Simulation summary

We ran rVV10 on triclinic C4H20B4F2N2O6 (P-1) (at p = 3 GPa) and found that its bulk modulus is 34 GPa.
When hexagonal LaFe2Ga (P63/mmc) is calculated with PBEsol, the lowest optical phonon at the zone centre (negative if imaginary) is 33.87 cm⁻¹.